Simulation summary

| compound | system | method | remark | binding energy (positive if bound) relative to interstitial F 4.8 Å into the Al0.25Ga0.75N (Fermi level at the CBM of Al0.25Ga0.75N) [eV] |
|---|---|---|---|---|
| interfacial N dangling bond backed by two Ga and one Al, with F added, in SiO₂ on the polar faces of Al₀.₂₅Ga₀.₇₅N | 1.1 Å deep in Al₀.₂₅Ga₀.₇₅N, interface 2, N-face (0001̄) Al₀.₂₅Ga₀.₇₅N/SiO₂ | HSE06 | one site in one model; the site was built around H, so may be tight; a lower structure may be missing; the passivant doesn't stay bonded at the defect; the defect moves or rebonds away from this site; not checked against measurements | 0.43 |